First-principles data

Q: What does SevenNet-0+D3(BJ) (machine-learned potential) give for tetragonal As1 Br1 O1 (space group No. 129)?
A: The GH is 13.99 GPa, the polycrystalline Young's modulus (Hill) is 37.79 GPa, the elastic tensor component C11 is 127.1 GPa, the elastic tensor component C12 is 90.26 GPa, the elastic tensor component C13 is 12.90 GPa and the elastic tensor component C33 is 29.36 GPa.